Simulation summary

* CdZnSSe [P3m1, no. 156], +2.4% equibiaxial strain in (0001): PBE elastic strain energy 7.864 meV atom⁻¹, mean biaxial stress (tension positive) 2.227 GPa
* BN [Fmm2, no. 42], uniaxial strain ε = -3% along [001]: GFN1-xTB (tight binding) elastic strain energy 20.77 meV atom⁻¹, uniaxial stress (tension positive) -24.09 GPa
* Pb3ZrTi2O9 [Cmm2, no. 35], uniaxial strain ε = +3.6% along [010]: PBE elastic strain energy 7.071 meV atom⁻¹, uniaxial stress (tension positive) 4.745 GPa
* BiSn [Fm-3m], +1% uniaxial strain along [110]: PBE elastic strain energy 0.185 meV atom⁻¹, uniaxial stress (tension positive) 0.201 GPa